crystal & symmetry & theory & energy of formation [eV/atom] \\
\hline
tetragonal PbSiN$_{2}$ & I-42d & r2SCAN meta-GGA & -0.44 \\
Ta5Ru3 & Cmmm & optB88-vdW & -0.32 \\